Calculated properties

crystal  case  theory  remark  ⁷⁵As isotropic hyperfine coupling constant a_iso [MHz]  ⁷⁵As dipolar hyperfine coupling A_dip (A∥ = A_iso + 2A_dip) [MHz]
GaAs  Hᵢ–V_As pair, charge +1, spin 1/2, about Cs symmetry, nucleus: As with 4 Ga at 2.44 to 2.48 Å, 2.48 Å from the atom with the most spin, mean of 2 alike  r2SCAN on HSE06 geometries  this charge is never the stable one; the isotropic part lacks core polarization; in a test radical the isotropic part was over 25% off the all-electron value  71.2  11.6